Compound  Space group  Case  Method  Remark  Result
MgSn3O4  P4mm  -  LDA  -  computed direct band gap 1.803 eV
RuIn3  P4_2/mnm  ε_[001] = -1.5%, uniaxial  PET-OMAD-S (machine-learned potential)  -  mean atomic volume 22 Å³ per atom
CsO3Cl  R3m  cell parameters taken from RbO3Cl  r2SCAN  -  Hill-averaged shear modulus GH 15.33 GPa; polycrystalline Young's modulus (Hill) 40.28 GPa; elastic tensor component C11 68.98 GPa; elastic tensor component C12 33.55 GPa; elastic tensor component C13 24.58 GPa
Ga4PAsSb2  Cm  -1.6% biaxial strain in the (001) plane  HSE06  -  computed direct band gap 1.039 eV
ordered Ta0.5Nb0.5P  P-6m2  ε_biax = +2.25% in the (0001) plane  PBEsol+SOC  doubtful  electronic DOS in a window of about ±0.2 eV centered on the Fermi energy 0.222 states/eV per atom
Sr2H2ClBr  P4mm  -  r2SCAN  -  computed direct band gap 4.376 eV
ordered Zr0.5Ti0.5Ge  Pmn2_1  -  PBE  -  computed bandgap 0.0 eV
MgZnGa4O8  F-43m  -  SevenNet-0+D3(BJ) (machine-learned potential)  -  polycrystalline P-wave velocity 6.823 km s⁻¹; speed of sound (shear waves, polycrystal) 3.438 km s⁻¹; elastic Debye temperature θD 522.6 K